r2SCAN predicts that orthorhombic Sc₂HfCu₄Ge₄ (No. 71) has a λ_dip (reflectance) of 730 nm and a reflectance at the dip of 47 %.
r2SCAN gives tetragonal Ba₂Pd₃ZnGe₄ (No. 115) a barium electric field gradient (V_zz) of 3.20 ×10²¹ V/m², a (V_xx − V_yy)/V_zz at the Ba site of 0.66, a Ba NQCC (absolute value) of 18.3 MHz, a highest pure quadrupole resonance frequency of barium of 9.76 MHz, a zinc electric field gradient (V_zz) of -0.23 ×10²¹ V/m² and a (V_xx − V_yy)/V_zz at the Zn site of 0.00.
r2SCAN+rVV10 predicts that Y3AsTe2 (C2/m) has a R at λ = 450 nm of 23 %, a R at λ = 550 nm of 21 %, a R at λ = 633 nm of 16 % and a R at λ = 650 nm of 17 %.
r2SCAN gives monoclinic Na₂Lu(CO₃)(PO₄) (No. 11) a ⟨q_Bader⟩(Na) of 0.90 e, a ⟨q_Bader⟩(Lu) of 2.26 e, a ⟨q_Bader⟩(C) of 2.36 e, a ⟨q_Bader⟩(P) of 3.87 e and a ⟨q_Bader⟩(O) of -1.47 e.
r2SCAN gives triclinic BaTa₂F₁₂ (No. 1) a K/μ of 2.51, a longitudinal speed of sound of 2.48 km/s, a transverse wave speed c_T of 1.26 km/s, a mean sound velocity v_m of 1.42 km/s, a Debye temperature (Θ_D) of 166 K and a theoretical minimum κ_L of 0.43 W m-1 K-1.
r2SCAN shifted to the HSE06 gap with spin–orbit coupling predicts that Ba2Ag5BiS6 (C2/m) has a n(0) of 2.77, an electronic dielectric constant of 7.68, an index of refraction n for 589 nm light of 3.25, a Δn (long-wavelength limit) of 0.217, a Δn(589 nm) of 0.559 and a photon energy hν at the 1 per micron onset of direct absorption of 1.79 eV.
HSE06 predicts that rhombohedral ZnMnF₆ (No. 148) has a calculated energy band gap of 4.82 eV.
r2SCAN+rVV10 gives Y2TeSe (P63/mmc) an average volume of yttrium atoms by Bader partitioning of 16.6 Å^3, an average volume of tellurium atoms by Bader partitioning of 39.6 Å^3 and an average volume of selenium atoms by Bader partitioning of 31.7 Å^3.